First-principles data

Q: What does HSE06 on r2SCAN geometries give for interstitial copper atom at the Frank partial dislocation bounding an extrinsic stacking fault in cubic Si (Fd-3m) (Burgers vector 1/3⟨111⟩, line along ⟨110⟩, fault plane (111), core structure: 5/7 ring, with every atom fourfold, one defect per 15.4 Å of line) (remark: the same calculation in r2SCAN missed its lab check)?
A: The binding energy to the dislocation (positive if they attract, Fermi level 0.19 eV above the valence band) is 0.49 eV and the binding energy to the dislocation (positive if they attract, Fermi level 0.8 eV above the valence band) is 0.54 eV.